First-principles data

## the gas-phase reaction In(NMe2)2(OH) → In(NMe2)(OH) + NMe2
a collision-limit estimate on r2SCAN-D4//PBE0-D3(BJ) results
remark: not checked against measurements
log10 of an upper bound on the high-pressure rate constant in s⁻¹ (200 °C): -0.1

## hexagonal boron nitride, boron vacancy defect complexed with hydrogen in an interstitial position, -2 charge state, lattice parameters fixed at experimental values
DFT (r2SCAN) results
Bader charge of N (one atom 1.3 Å from the defect's centre): -2.04 e
Bader charge of N (one atom 1.5 Å from the defect's centre): -2.12 e
Bader charge of N (one atom 2.1 Å from the defect's centre): -2.17 e
Bader charge of B (mean over 2 atoms 2.3 Å from the defect's centre): 2.21 e
Bader charge of B (one atom 2.4 Å from the defect's centre): 2.20 e
Bader charge of B (one atom 2.6 Å from the defect's centre): 2.20 e

## amorphous In-Ga-Zn oxide (In:Ga:Zn = 4:1:1), In atom (bonded to 5 O; to 6 O without the defect; 2.18 Å from the defect) at an O vacancy with one H 2.9 Å away (charge -1; as H on metal; the missing O was bonded to 3 In and 1 Zn; the metals nearest to the vacant site are In at 1.9 Å, In at 2.1 Å, Zn at 2.2 Å, In at 2.2 Å and In at 3.6 Å)
LAK on r2SCAN geometries results
remark: such values missed their lab check, which had only other elements; a learned potential made the glass; it may ionize in a larger cell; metals trap two of the electrons, and in HSE06 such forms are almost never as stable as charge +1
quadrupole coupling C_Q of ¹¹⁵In: 191 MHz

## an O vacancy holding one H in amorphous In-Si oxide (In:Si = 5:1), mean over sites
DFT (r2SCAN) results
remark: a learned potential made the glass; not checked against measurements; in r2SCAN it would probably ionise first at some sites
lowest single-hop barrier (charge +1, from H on metal to a hydroxyl): 1.15 eV
lowest single-hop barrier (charge +1, H moves among the metals): 1.34 eV

## monoclinic zirconium(IV) oxide, substitutional nitrogen on the oxygen site, O site surrounded by 3 Zr atoms averaging 2.09 Å away, m_tot(q = +2) = 1 μB, m_tot(q = +1) = 0 μB, q = +1 not in its ground-state configuration
DD-r2SCAN results
remark: it has rearranged away from the named sites; one charge is never the lowest (negative U); such values missed their lab check
vertical emission energy if radiative (electron capture at charge +2): 2.09 eV
vertical photoionization energy (electron release from charge +1): 5.18 eV

## Ga_As substitutional defect near the Al2O3/In0.5Ga0.5As(110) interface, depth 9.1 Å into In0.5Ga0.5As from interface 2 (bottom In0.5Ga0.5As(110)/Al2O3 interface), bonded to 2 Ga and 2 In
hybrid DFT (HSE06) results
remark: one site in one model; this method missed its lab check; includes rebonding
vertical level above valence band of In0.5Ga0.5As (charge -1 to -2): 0.86 eV
relaxation energy after the vertical transition (charge -1 to -2): 0.34 eV
mass-weighted displacement ΔQ between the charge states (-1/-2): 9.3 amu^½ Å

## gaseous LaCp3, name: tris(cyclopentadienyl)lanthanum
binary-encounter-Bethe (BEB) theory on G0W0 levels//ωB97X-D3(BJ) results
remark: not checked against measurements
total electron-impact ionization cross section at 8 eV: 0.114 Å²
total electron-impact ionization cross section at 10 eV: 2.08 Å²
total electron-impact ionization cross section at 12 eV: 4.54 Å²
total electron-impact ionization cross section at 15 eV: 9.74 Å²
total electron-impact ionization cross section at 20 eV: 18.7 Å²
total electron-impact ionization cross section at 30 eV: 31.5 Å²

## amorphous In-Ga mixed oxide with a molar In-to-Ga ratio of 1:2, O atom (bonded to 1 In and 2 Ga; to 2 In and 2 Ga without the defect; 2.13 Å from the defect) at an O vacancy holding one H (charge +1; as H on metal; the missing O was bonded to 1 In and 2 Ga; nearest metals Ga at 1.9 Å, In at 2.2 Å, Ga at 2.3 Å, Ga at 3.1 Å and Ga at 3.7 Å)
HSE06 on r2SCAN geometries results
remark: such values missed their lab check; a learned potential made the glass
quadrupole coupling C_Q of ¹⁷O: 6.69 MHz

## F-43m SiGe containing 3.7×10²⁰ cm⁻³ of Tl_Si defects (1.56% of Si sites), alloy with chemical order, periodic uncharged dopants, r2SCAN-optimized lattice of the undoped material, site-symmetry group -43m
DFT (r2SCAN) results
remark: not checked against measurements
mean nearest-neighbor distance of Tl: 2.577 Å
displacement of Tl from the lattice site: 0.00 Å
mean nearest-neighbor distance of the replaced atom in the undoped host: 2.402 Å

## ferroelectric orthorhombic hafnium(IV) oxide, substitutional strontium on the hafnium site, charge -1, spin 1/2, about C1 symmetry, nucleus: Hf with 7 O at 2.02 to 2.24 Å, 2.08 Å from the atom with the most spin
DD-PBE0 on HSE06 geometries results
remark: this charge is never the stable one; the electron may be partly the host's own
net spin on the atom (in its Voronoi cell): -0.013 electrons

## amorphous 2:3:1 indium-gallium-zinc oxide, O atom (bonded to 1 In and 2 Ga at 1.81 to 2.06 Å), defect-free, melt-quenched sample 3
DFT (r2SCAN) results
remark: such values missed their lab check; a learned potential made the glass
quadrupole coupling C_Q of ¹⁷O: 6.04 MHz
field-gradient asymmetry η: 0.18

## α-AlF3, (11-20) surface, reaction Al(NMe2)2* + F* + HNMe2(g) → Al(NMe2)3* + HF(g) at a top Al atom (originally bonded to 5 F), in-plane supercell area: 1.39 nm2
ωB97M-V//r2SCAN+rVV10 results
remark: not checked against measurements; a state may be metastable
reaction energy of the ligand's uptake: 2.19 eV

## AbA BcB-stacked Janus bilayer WSSe (Se-W-S/S-W-Se), at 8 GPa vertical pressure, sites listed from the bottom up, capitals for anions
rev-vdW-DF2 results
remark: not checked against measurements
electrostatic potential step (vacuum above minus below): -162.8 mV
interlayer shear mode of rigid layers: 31.0 cm-1
interlayer breathing mode of rigid layers: 55.6 cm-1
splitting of the top two valence bands at K: 183 meV
mean electrostatic potential at the upper layer's atoms minus the lower's: -162.2 mV

## SiH(CH3)3 adsorbed on Mo(110) precovered with 2.3 acac per nm², 1.75 nm² cell, acac: acetylacetonate
rev-vdW-DF2 results
remark: this method missed its lab check on clean surfaces; an adsorbed state may be short-lived; it may split as it lands; the layer has a lower arrangement that the search missed; the clean surface's cell may differ in width
change in adsorption energy from the clean surface (positive if weaker): -0.02 eV

## a shorted capacitor of wurtzite Al0.67Sc0.33N (0001) between IrO2-ended SrIrO3(001) electrodes, 8 cation planes thick, ordered alloy with zigzag chains of the rarer cation, cubic perovskite SrIrO3 strained to fit the film, single domain, polarity named as it started, at the interface that the polarization points toward
r2SCAN+rVV10 results
remark: not checked against measurements; the electrode is strained by up to 5.1%; the film didn't stay uniform, so its phase and any polarization are only the starting ones; an electrode reconstructed; an interface reacted
distance from the film's outermost cations to the electrode's first plane: 1.87 Å
buckling of the electrode's first plane: 0.50 Å
Bader charge of the nearer half of the electrode: -5.69 e/nm²
mean Bader charge of the film's outermost N: -2.13 e
greatest height of the film's N beyond its outermost cations: -0.22 Å

## elemental silicon-I, sulfur on a lattice site complexed with nickel in an interstitial position, charge +1, spin 1/2, about C1 symmetry, nucleus: S with 1 Ni at 2.22 Å and 3 Si at 2.29 to 2.49 Å, part of the defect, 2.22 Å from the atom with the most spin
hybrid DFT (HSE06) results
remark: the isotropic part lacks core polarization
principal ³³S hyperfine value (smallest in size): 171 MHz
principal ³³S hyperfine value (middle in size): 172 MHz
principal ³³S hyperfine value (largest in size): 181 MHz

## α-Al2O3 (0001) surface without adsorbates, etch step CF3I(g) → CF3 (on 1 O) + I (on 1 Al), with the surface's O-Al and O-Al formed (CF3I breaking its C-I bond), lateral cell size: 1.37 nm²
r2SCAN+rVV10 results
remark: the saddle may be that of another motion; so low a frequency is only rough
lower bound on the transition state's imaginary frequency: 125 cm-1

## gaseous Mn(SiH3)Cp
ωB97M-V//ωB97X-D3(BJ) results
ground-state spin multiplicity: 6

## AuSn [No. 194], NiAs structure, sheared on the (0001) plane in the [2-1-10] direction, all other stresses zero
DFT (r2SCAN) results
distance between the Au-Sn neighbours that the load stretches most (at 0% shear strain): 2.880 Å
distance between the Au-Sn neighbours that the load stretches most (at 1.4% shear strain): 2.895 Å
distance between the Au-Sn neighbours that the load stretches most (at 3.5% shear strain): 2.919 Å
distance between the Au-Sn neighbours that the load stretches most (at 7% shear strain): 2.963 Å
distance between the Au-Sn neighbours that the load stretches most (at 10.5% shear strain): 3.010 Å
distance between the Au-Sn neighbours that the load stretches most (at 14% shear strain): 3.061 Å

## molybdenum monocarbide (MoC) [No. 187], Si impurity, chemical potentials bounded by the elemental phases or spontaneous vacancy formation, competing compounds not considered
RPBE on r2SCAN geometries results
remark: not checked against measurements
equilibrium activation energy of diffusion as an interstitial, from its most stable site (Mo-rich): 3.99 eV
equilibrium activation energy of diffusion as an interstitial, from its most stable site (C-rich): 3.62 eV

## Sc,Cl-codoped polar orthorhombic Hf0.5Zr0.5O2 (Pca2₁) with Sc on 6.25% of cation sites and Cl on 3.12% of anion sites, cell and ions relaxed to zero stress, single Hf15Zr15Sc2O62Cl2 SQS cell
r2SCAN+rVV10 results
effective coordination number of Sc: 5.9
mean bond length of Sc: 2.137 Å
effective coordination number of Hf: 6.7
mean bond length of Hf: 2.138 Å
effective coordination number of Zr: 6.6
mean bond length of Zr: 2.149 Å

## bare rutile TiO2(110), ordered monolayer of the amine C6H7N (R-NH2 → RNH2*, R = phenyl), 5.23 molecules per nm², 2 per cell
optB88-vdW on rev-vdW-DF2 geometries results
remark: not checked against measurements; sensitive to the slab's thickness; not every molecule is bonded to the surface
reaction energy per molecule (from the uncoated surface and the gas, negative if favourable): -1.31 eV

## MFM capacitor at V = 0 (film: Pca21 Hf0.5Zr0.5O2 (001), both electrodes: Mo (110)), 8 cation planes thick, ordered alloy, bcc Mo strained to fit the film, single domain, polarization counted from cubic fluorite, with Sn in place of all the outermost cations at its top interface, polarized toward the top interface
r2SCAN+rVV10 results
remark: not checked against measurements; an interface reacted
out-of-plane zero-field polarization of the structure in the film's middle (counted from cubic fluorite): 55.7 μC/cm²
electric displacement field in the film's middle: 55.8 μC/cm²
out-of-plane strain in the film's middle (relative to the bulk at the same in-plane lattice): -0.2 %

## bilayer of H-MoSTe (Te-Mo-S from the bottom) on H-MoSTe (S-Mo-Te from the bottom) in AbA AbA stacking, stacking notation starts at the bottom, capitals mark anions
optB86b-vdW results
remark: not checked against measurements; sensitive to the choice of valence shells
energy relative to AbA BcB stacking: 66.86 meV per unit cell
interlayer spacing between the facing atomic planes: 4.180 Å